Within PBE, Sb replacing Si in LiRh2Si2 (space group P4/mbm) (1 in 12) is found to have a density of states within about 0.4 eV of the Fermi level of 0.307 states/eV per atom.
A neutral Si-on-Ni antisite in CoNi2Si6 (space group P-3m1) (36-atom cell) was studied in PBE, where its density of states within about 0.4 eV of the Fermi level equals 0.260 states/eV per atom.
SnSiGe2 (space group Pm) was studied in PBE, where its density of states within about 0.4 eV of the Fermi level equals 0.084 states/eV per atom.
Hf6CN5 (space group P2/m) was studied in LDA, where its density of states within about 0.4 eV of the Fermi level equals 0.275 states/eV per atom.
Within r²SCAN, HgBa2CuO4 (space group P4/mmm) is found to have a density of states within about 0.4 eV of the Fermi level of 0.131 states/eV per atom.
Sc substituting for Nb in NbWS4 (space group P-6m2) (25% Sc) was studied in PBE+D3(BJ) (remark: doubtful: the average over energy may be far from the value at the Fermi level itself, and can even change the other way), where its density of states within about 0.4 eV of the Fermi level equals 0.275 states/eV per atom.
A neutral W monovacancy in WMoN2 (space group P3m1) (under +1% of biaxial strain in the (0001) plane, 36-atom cell) was studied in optB88-vdW, where its density of states within about 0.4 eV of the Fermi level equals 0.486 states/eV per atom.
K replacing Na in NaTh3 (space group Pm-3m) (1 in 8) was studied in r²SCAN, where its density of states within about 0.4 eV of the Fermi level equals 1.368 states/eV per atom.
Cd replacing Ga (4-fold site) in SrGa4 (space group I4/mmm) (5% Cd) was studied in PBEsol, where its density of states within about 0.4 eV of the Fermi level equals 0.250 states/eV per atom.
Within LAK, HfTaRu2O8 (space group C2/m) is found to have a density of states within about 0.4 eV of the Fermi level of 0.291 states/eV per atom, a spin polarisation near the Fermi level of -93.00 % and a largest spin moment on one atom of 1.199 μB.
Within PBE, Ta2Ga3Ag3 (space group P-4m2) is found to have a density of states within about 0.4 eV of the Fermi level of 0.726 states/eV per atom.
A neutral Si-on-Pt antisite (next to 2 Ge and 4 Si) in Pt2GeSi (space group Pmma) (32-atom cell) was studied in PBEsol, where its density of states within about 0.4 eV of the Fermi level equals 0.315 states/eV per atom.
Ga replacing Cu (8-fold site) in Cu2SeTe (space group Pmm2) (1 in 16) was studied in r²SCAN, where its density of states within about 0.4 eV of the Fermi level equals 0.364 states/eV per atom.
Within PBE, In3Al3P3Sb2As (space group Pmm2) is found to have a density of states within about 0.4 eV of the Fermi level of 0.044 states/eV per atom, a shear modulus (Hill average) of 30.15 GPa, a Young's modulus (Hill average) of 76.56 GPa, a highest zone-centre vibration of the computed cell of 390.0 cm⁻¹, an energy of mixing from InAlPAs and InAlPSb in the Pmm2 structure of 10.70 meV/atom and a Poisson's ratio (Hill average) of 0.270.
Au replacing Hg in LiMgPdHg (space group F-43m) (1 in 8) was studied in rev-vdW-DF2, where its density of states within about 0.4 eV of the Fermi level equals 0.337 states/eV per atom.
Within SCAN, CoSi2 (space group I4/mmm) (under -1.2% of biaxial strain in the (001) plane) is found to have a density of states within about 0.4 eV of the Fermi level of 0.335 states/eV per atom.